{"formula": "Mg4Sn3", "sg": "Immm, #71", "xc": "r2SCAN meta-GGA", "shear modulus [GPa]": 11.7, "Young's modulus [GPa]": 32.4, "Poisson ratio": 0.39, "density [g/cm³]": 4.62, "hydrostatic bulk modulus [GPa]": 49.3, "universal anisotropy index": 3.2}
{"formula": "Ca2RhPdSn4", "sg": "Amm2, #38", "xc": "r2SCAN meta-GGA", "remark": "metallic, and in good metals electrons carry most of the heat", "bulk over shear modulus": 2.14, "longitudinal sound speed [km/s]": 4.01, "transverse sound speed [km/s]": 2.15, "mean sound speed [km/s]": 2.40, "Debye temperature [K]": 253, "minimum lattice thermal conductivity [W/(m K)]": 0.58}